Relaxed structures from a DFT study of interstitial B at the 30° Shockley partial in C (Fd-3m)

They can include metastable forms and reference structures, such as a clean host or a free molecule. Learned potentials proposed many of the starting structures, and made any amorphous part.

The defect in the dipole's cell (BC576, charge -2, net moment 1 μB), relaxed in r2SCAN:
577
Lattice="13.4648 -12.3769 0.6472 12.7765 12.3769 -0.4994 0 0 10.0687" pbc="T T T"
C 7.864 4.347 -0.152
C 7.868 5.904 -0.16
C 10.814 3.85 -0.052
C 15.181 3.863 -0.052
C 16.621 4.386 -0.087
C 16.613 5.918 -0.09
C 9.341 6.423 -0.089
C 18.057 6.439 -0.132
C 9.367 7.975 -0.055
C 9.398 1.779 -0.022
C 13.773 1.803 0
C 10.846 2.308 -0.018
C 12.269 4.368 -0.042
C 12.262 5.909 -0.044
C 13.717 6.423 -0.043
C 13.73 7.964 -0.022
C 10.846 8.484 -0.009
C 15.181 8.476 -0.036
C 15.211 10.016 0.004
C 8.077 -0.29 0.127
C 9.488 0.236 0.078
C 10.924 10.031 0.065
C 12.367 10.545 0.07
C 8.126 -1.84 0.202
C 18.402 -4.366 0.311
C 6.732 -3.917 0.312
C 6.721 -2.412 0.302
C 5.283 -4.418 0.375
C 19.933 -3.913 0.446
C 20.119 -2.41 0.455
C 3.873 -1.849 0.476
C 3.923 -0.284 0.572
C 2.525 0.248 0.627
C 21.538 -1.819 0.743
C 2.635 1.811 0.746
C 25.893 -0.26 0.785
C 24.476 0.272 0.825
C 4.135 2.307 0.809
C 21.545 -0.232 0.909
C 4.164 3.856 0.866
C 21.672 2.391 0.994
C 21.682 3.912 1.007
C 5.647 4.35 0.982
C 20.239 1.893 1.096
C 8.609 3.833 1.148
C 18.789 4.41 1.098
C 18.784 5.932 1.1
C 7.142 6.413 1.075
C 18.924 -0.24 1.239
C 7.173 1.736 1.158
C 15.948 1.811 1.227
C 8.634 2.286 1.192
C 17.378 2.337 1.175
C 13.004 3.855 1.223
C 17.353 3.877 1.155
C 10.073 4.36 1.189
C 14.45 4.372 1.21
C 10.07 5.907 1.187
C 14.441 5.91 1.208
C 11.535 6.422 1.216
C 15.888 6.425 1.185
C 11.555 7.965 1.244
C 15.895 7.958 1.201
C 14.573 -0.255 1.312
C 11.653 0.252 1.323
C 16.005 0.268 1.276
C 11.591 1.795 1.262
C 13.035 2.314 1.25
C 13.016 8.48 1.255
C 13.062 10.024 1.306
C 14.51 10.539 1.297
C 11.756 -10.537 1.397
C 13.21 -10.025 1.395
C 13.241 -8.483 1.432
C 14.703 -7.974 1.447
C 11.784 -4.375 1.445
C 13.228 -3.859 1.431
C 13.19 -2.317 1.395
C 17.625 -2.311 1.423
C 10.28 -1.814 1.41
C 14.63 -1.8 1.38
C 19.124 -1.786 1.435
C 10.222 -0.271 1.354
C 7.3 0.201 1.366
C 20.235 0.413 1.443
C 10.35 -7.958 1.471
C 10.352 -6.426 1.478
C 14.712 -6.43 1.461
C 11.798 -5.912 1.457
C 16.177 -5.92 1.491
C 16.169 -4.372 1.472
C 8.883 -3.878 1.49
C 17.641 -3.854 1.508
C 8.854 -2.34 1.458
C 6.002 -0.426 1.547
C 19.125 -6.464 1.627
C 7.456 -5.933 1.553
C 7.449 -4.411 1.551
C 5.999 -1.887 1.591
C 20.628 -4.423 1.727
C 4.561 -3.91 1.663
C 4.575 -2.386 1.687
C 22.117 -3.892 1.851
C 1.794 -0.269 1.875
C 4.725 0.215 1.852
C 0.375 0.26 1.915
C 22.203 -2.337 1.955
C 23.669 -1.827 1.985
C 23.758 -0.254 2.072
C 22.373 0.278 2.127
C 4.86 1.765 2.073
C 22.395 1.855 2.203
C 6.381 2.244 2.308
C 19.508 2.441 2.341
C 6.385 3.816 2.294
C 19.504 3.932 2.34
C 20.959 4.424 2.286
C 18.102 1.838 2.424
C 7.863 4.343 2.371
C 16.624 4.382 2.428
C 7.865 5.898 2.363
C 16.614 5.915 2.426
C 9.338 6.421 2.435
C 18.059 6.432 2.384
C 16.734 -0.248 2.549
C 18.133 0.267 2.477
C 9.395 1.778 2.498
C 13.776 1.802 2.515
C 10.844 2.307 2.501
C 15.213 2.322 2.487
C 10.813 3.85 2.467
C 15.183 3.861 2.463
C 12.268 4.367 2.476
C 12.26 5.908 2.476
C 13.715 6.423 2.475
C 9.358 7.972 2.467
C 13.728 7.963 2.498
C 10.832 8.483 2.512
C 15.18 8.476 2.483
C 15.212 10.017 2.524
C 13.917 -10.549 2.639
C 12.451 -1.805 2.64
C 16.847 -1.793 2.644
C 12.4 -0.26 2.588
C 9.477 0.236 2.607
C 13.833 0.258 2.562
C 10.884 10.031 2.577
C 12.345 10.546 2.587
C 11.052 -10.012 2.68
C 15.389 -10.037 2.66
C 11.071 -8.474 2.71
C 15.425 -8.494 2.707
C 12.521 -7.965 2.7
C 12.527 -6.426 2.711
C 9.626 -5.917 2.748
C 13.98 -5.915 2.712
C 9.614 -4.386 2.736
C 13.967 -4.373 2.698
C 11.052 -3.865 2.702
C 15.423 -3.859 2.704
C 11.018 -2.324 2.668
C 15.388 -2.317 2.652
C 8.119 -1.837 2.726
C 8.043 -0.296 2.66
C 16.9 -7.992 2.756
C 8.183 -6.437 2.789
C 16.911 -6.439 2.771
C 18.385 -5.93 2.84
C 18.385 -4.367 2.817
C 6.724 -3.908 2.838
C 6.707 -2.38 2.834
C 5.281 -4.421 2.893
C 19.871 -3.85 2.901
C 19.877 -2.276 2.855
C 3.881 -1.853 2.997
C 3.955 -0.29 3.095
C 2.537 0.248 3.146
C 21.427 -1.786 3.16
C 20.271 0.419 3.159
C 25.876 -0.261 3.313
C 21.589 -0.227 3.34
C 2.636 1.812 3.263
C 4.132 2.312 3.325
C 24.456 0.269 3.351
C 4.162 3.859 3.383
C 20.256 1.895 3.523
C 21.678 2.393 3.489
C 21.686 3.913 3.516
C 5.644 4.354 3.498
C 18.789 4.41 3.624
C 18.784 5.93 3.624
C 7.122 6.439 3.576
C 18.963 -0.212 3.718
C 7.161 1.733 3.682
C 15.946 1.811 3.745
C 8.633 2.284 3.711
C 17.376 2.338 3.693
C 8.605 3.833 3.667
C 13.004 3.855 3.739
C 17.352 3.878 3.674
C 10.071 4.361 3.708
C 14.45 4.373 3.725
C 10.064 5.91 3.707
C 14.44 5.909 3.723
C 11.53 6.423 3.735
C 15.886 6.424 3.7
C 15.892 7.954 3.718
C 14.57 -0.255 3.831
C 11.661 0.252 3.834
C 16 0.266 3.797
C 11.594 1.796 3.776
C 13.035 2.315 3.765
C 11.543 7.968 3.763
C 13.007 8.48 3.772
C 13.046 10.023 3.819
C 14.499 10.539 3.812
C 11.749 -10.54 3.917
C 13.206 -10.026 3.914
C 13.238 -8.484 3.95
C 13.227 -3.86 3.945
C 13.19 -2.318 3.904
C 10.287 -1.816 3.922
C 14.63 -1.801 3.888
C 10.237 -0.27 3.863
C 7.274 0.198 3.93
C 10.351 -7.957 3.985
C 14.7 -7.974 3.964
C 10.353 -6.427 3.994
C 14.709 -6.431 3.978
C 11.798 -5.913 3.973
C 16.174 -5.92 4.007
C 11.784 -4.376 3.96
C 16.162 -4.371 3.987
C 8.887 -3.884 4.003
C 17.628 -3.849 4.024
C 8.862 -2.346 3.971
C 17.596 -2.296 3.953
C 19.077 -1.749 3.976
C 19.117 -6.457 4.141
C 7.458 -5.94 4.066
C 7.454 -4.425 4.062
C 20.593 -4.369 4.219
C 4.556 -3.918 4.181
C 4.565 -2.398 4.214
C 5.988 -1.911 4.159
C 22.077 -3.867 4.358
C 22.107 -2.315 4.443
C 1.786 -0.269 4.388
C 4.654 0.218 4.386
C 0.372 0.259 4.426
C 23.607 -1.815 4.489
C 5.972 -0.437 4.505
C 23.693 -0.249 4.6
C 4.842 1.773 4.594
C 22.25 0.296 4.653
C 22.354 1.855 4.721
C 6.379 2.255 4.827
C 6.38 3.823 4.809
C 20.962 4.414 4.801
C 18.113 1.837 4.937
C 19.536 2.35 4.856
C 19.522 3.895 4.853
C 7.857 4.354 4.884
C 16.619 4.389 4.941
C 7.852 5.919 4.874
C 16.611 5.917 4.94
C 18.057 6.434 4.9
C 18.204 0.303 4.991
C 9.403 1.781 5.01
C 13.772 1.803 5.03
C 10.849 2.31 5.016
C 15.206 2.325 5.001
C 10.814 3.852 4.983
C 15.18 3.864 4.977
C 12.268 4.368 4.992
C 12.259 5.91 4.992
C 9.324 6.436 4.95
C 13.714 6.423 4.991
C 9.328 7.994 4.986
C 13.725 7.962 5.013
C 10.812 8.492 5.026
C 15.175 8.473 4.999
C 15.2 10.013 5.039
C 16.8 -1.787 5.15
C 12.396 -0.26 5.103
C 16.752 -0.24 5.053
C 9.509 0.237 5.106
C 13.824 0.259 5.077
C 10.85 10.035 5.087
C 12.329 10.548 5.095
C 13.915 -10.549 5.155
C 11.035 -10.019 5.197
C 15.386 -10.036 5.177
C 11.064 -8.478 5.227
C 15.422 -8.494 5.224
C 12.517 -7.968 5.217
C 12.523 -6.428 5.228
C 13.976 -5.916 5.229
C 13.961 -4.374 5.213
C 11.052 -3.865 5.219
C 15.409 -3.859 5.217
C 11.019 -2.325 5.184
C 15.362 -2.311 5.159
C 8.142 -1.854 5.236
C 12.449 -1.805 5.155
C 8.115 -0.291 5.162
C 16.896 -7.991 5.273
C 8.182 -6.44 5.306
C 16.904 -6.44 5.287
C 9.626 -5.92 5.265
C 9.615 -4.388 5.254
C 18.363 -4.364 5.33
C 6.739 -3.944 5.344
C 6.735 -2.455 5.336
C 19.819 -2.245 5.346
C 18.375 -5.928 5.356
C 5.283 -4.428 5.407
C 19.838 -3.826 5.406
C 3.856 -1.858 5.51
C 3.886 -0.279 5.605
C 21.353 -1.759 5.707
C 2.502 0.251 5.668
C 25.874 -0.261 5.816
C 2.626 1.815 5.783
C 4.128 2.314 5.844
C 21.505 -0.213 5.931
C 24.458 0.268 5.856
C 4.157 3.859 5.901
C 21.666 2.394 6.024
C 21.681 3.914 6.039
C 5.64 4.356 6.015
C 20.227 1.91 6.132
C 18.786 4.417 6.13
C 18.784 5.933 6.132
C 7.109 6.45 6.092
C 7.183 1.743 6.188
C 8.64 2.293 6.222
C 17.363 2.366 6.198
C 8.608 3.841 6.179
C 17.345 3.891 6.181
C 10.071 4.366 6.221
C 14.45 4.373 6.242
C 10.063 5.916 6.219
C 14.441 5.91 6.24
C 11.529 6.427 6.247
C 15.888 6.425 6.217
C 15.894 7.956 6.233
C 6.025 -0.44 6.257
C 14.56 -0.251 6.338
C 18.867 -0.184 6.286
C 15.986 0.278 6.301
C 11.594 1.796 6.295
C 15.938 1.822 6.253
C 13.035 2.315 6.283
C 13.004 3.856 6.256
C 11.543 7.972 6.274
C 13.007 8.482 6.284
C 13.045 10.025 6.33
C 14.497 10.539 6.325
C 11.748 -10.54 6.429
C 13.204 -10.027 6.428
C 13.183 -2.316 6.421
C 17.519 -2.295 6.431
C 10.288 -1.816 6.442
C 14.613 -1.798 6.401
C 18.965 -1.765 6.437
C 10.233 -0.271 6.385
C 7.35 0.202 6.381
C 11.659 0.252 6.355
C 13.236 -8.485 6.466
C 10.349 -7.957 6.504
C 14.697 -7.976 6.482
C 10.352 -6.426 6.512
C 14.705 -6.434 6.495
C 11.798 -5.913 6.491
C 16.163 -5.926 6.524
C 11.783 -4.375 6.478
C 16.145 -4.377 6.501
C 8.888 -3.884 6.523
C 13.225 -3.859 6.463
C 17.589 -3.858 6.531
C 8.864 -2.346 6.49
C 20.21 0.436 6.492
C 7.459 -5.938 6.587
C 7.454 -4.423 6.584
C 6.014 -1.914 6.586
C 19.106 -6.457 6.658
C 20.56 -4.354 6.737
C 4.561 -3.914 6.693
C 4.576 -2.39 6.711
C 4.731 0.21 6.837
C 22.05 -3.848 6.895
C 1.778 -0.268 6.907
C 0.362 0.26 6.946
C 22.069 -2.298 7.011
C 23.604 -1.811 7.01
C 23.741 -0.247 7.103
C 4.865 1.762 7.098
C 22.368 0.303 7.158
C 22.392 1.868 7.231
C 6.388 2.247 7.339
C 6.385 3.821 7.323
C 20.958 4.428 7.321
C 18.072 1.887 7.439
C 19.497 2.463 7.372
C 19.501 3.945 7.375
C 7.86 4.353 7.396
C 7.859 5.916 7.385
C 18.059 6.434 7.418
C 18.075 0.367 7.473
C 9.398 1.781 7.528
C 13.774 1.804 7.549
C 10.846 2.309 7.533
C 15.209 2.326 7.521
C 10.814 3.852 7.499
C 15.181 3.864 7.497
C 12.268 4.369 7.509
C 16.621 4.388 7.462
C 12.26 5.91 7.507
C 16.613 5.918 7.46
C 9.331 6.433 7.461
C 13.716 6.424 7.507
C 9.347 7.989 7.495
C 13.728 7.965 7.527
C 10.828 8.491 7.537
C 15.181 8.476 7.513
C 12.398 -0.259 7.623
C 16.694 -0.218 7.57
C 9.48 0.238 7.627
C 13.828 0.261 7.597
C 10.883 10.037 7.601
C 15.212 10.017 7.55
C 12.344 10.548 7.607
C 13.91 -10.55 7.673
C 11.049 -10.008 7.712
C 15.382 -10.037 7.695
C 11.07 -8.472 7.744
C 15.418 -8.498 7.742
C 12.519 -7.964 7.735
C 12.525 -6.426 7.746
C 13.976 -5.915 7.748
C 13.961 -4.373 7.734
C 11.053 -3.864 7.738
C 15.408 -3.856 7.739
C 19.443 -2.373 7.695
C 11.019 -2.324 7.704
C 15.344 -2.308 7.676
C 12.451 -1.803 7.676
C 16.758 -1.781 7.661
C 8.053 -0.293 7.673
C 16.889 -7.998 7.791
C 16.895 -6.454 7.807
C 8.183 -6.434 7.825
C 9.627 -5.916 7.783
C 9.615 -4.385 7.772
C 6.714 -2.38 7.843
C 8.125 -1.837 7.751
C 18.352 -5.95 7.877
C 5.283 -4.419 7.924
C 18.324 -4.41 7.851
C 6.727 -3.908 7.857
C 19.727 -3.845 7.895
C 3.884 -1.852 8.021
C 3.963 -0.292 8.104
C 2.538 0.247 8.163
C 20.264 0.437 8.15
C 25.876 -0.259 8.342
C 2.638 1.809 8.293
C 21.553 -1.656 8.413
C 21.624 -0.164 8.404
C 24.459 0.273 8.384
C 4.137 2.303 8.357
C 4.163 3.854 8.415
C 20.247 1.904 8.547
C 21.676 2.399 8.524
C 5.646 4.352 8.532
C 18.869 -0.137 8.639
C 21.685 3.917 8.552
C 7.132 6.436 8.604
C 18.77 -1.588 8.713
C 7.168 1.738 8.707
C 8.634 2.288 8.741
C 17.368 2.352 8.73
C 8.608 3.837 8.696
C 17.348 3.884 8.713
C 10.072 4.362 8.737
C 18.787 4.416 8.661
C 10.068 5.91 8.734
C 18.783 5.935 8.661
C 15.888 6.426 8.736
C 15.988 0.275 8.834
C 11.592 1.796 8.812
C 15.941 1.818 8.784
C 13.035 2.315 8.801
C 13.004 3.856 8.774
C 14.45 4.373 8.761
C 14.441 5.91 8.758
C 11.534 6.424 8.764
C 11.553 7.968 8.79
C 15.895 7.958 8.751
C 13.014 8.481 8.801
C 13.057 10.024 8.847
C 14.509 10.539 8.84
C 13.205 -10.025 8.948
C 13.187 -2.315 8.947
C 14.622 -1.796 8.93
C 10.226 -0.269 8.899
C 14.563 -0.251 8.87
C 7.281 0.203 8.916
C 11.655 0.253 8.87
C 11.748 -10.537 8.95
C 13.237 -8.483 8.985
C 10.351 -7.955 9.021
C 14.699 -7.975 9
C 10.353 -6.425 9.03
C 14.708 -6.431 9.015
C 11.798 -5.911 9.009
C 16.169 -5.921 9.045
C 11.784 -4.374 8.997
C 16.159 -4.368 9.032
C 8.884 -3.878 9.038
C 13.227 -3.858 8.984
C 8.857 -2.34 9.006
C 17.5 -2.266 8.972
B 20.16 -1.951 9.05
C 10.283 -1.814 8.958
C 7.456 -5.932 9.102
C 7.45 -4.411 9.097
C 17.619 -3.843 9.066
C 5.996 -1.886 9.15
C 19.117 -6.46 9.174
C 4.561 -3.91 9.213
C 4.575 -2.387 9.238
C 5.993 -0.425 9.198
C 20.61 -4.386 9.266
C 22.118 -3.858 9.394
C 1.8 -0.27 9.416
C 4.703 0.214 9.401
C 22.284 -2.289 9.543
C 0.382 0.259 9.457
C 23.701 -1.815 9.554
C 23.721 -0.241 9.641
C 4.856 1.764 9.623
C 22.275 0.322 9.701
C 22.362 1.866 9.765
C 6.385 3.817 9.843
C 20.961 4.416 9.838
C 6.382 2.247 9.859
C 19.538 2.342 9.889
C 19.522 3.892 9.89
C 18.204 0.292 10.005
C 18.116 1.829 9.974
C 15.209 2.324 10.041
C 12.393 -0.259 10.143
C 16.756 -0.241 10.094
C 13.825 0.259 10.117
C 13.92 -10.55 10.188
C 11.04 -10.012 10.234
C 15.391 -10.038 10.21
C 11.016 -2.323 10.222
C 15.37 -2.31 10.218
C 12.449 -1.804 10.195
C 16.808 -1.785 10.207
C 11.067 -8.475 10.263
C 15.426 -8.495 10.258
C 12.519 -7.966 10.253
C 16.901 -7.994 10.307
C 8.18 -6.436 10.342
C 12.525 -6.426 10.264
C 16.913 -6.44 10.323
C 9.625 -5.917 10.3
C 13.978 -5.914 10.266
C 9.611 -4.384 10.289
C 13.965 -4.372 10.253
C 11.05 -3.863 10.256
C 15.416 -3.856 10.262
C 18.389 -5.928 10.393
